Calculated properties

PBEsol on HSE06 geometries predicts that a pair made of a tin-for-zinc substitution and a copper-for-zinc substitution in wurtzite ZnO (charge +2, spin 1/2, about C1 symmetry, nucleus: Zn with 4 O at 1.93 to 2.06 Å, 3.32 Å from the atom with the most spin) has a zinc-67 nuclear quadrupole coupling constant (NQCC) of 19.0 MHz and a Voronoi spin population of the atom of 0.004 electrons.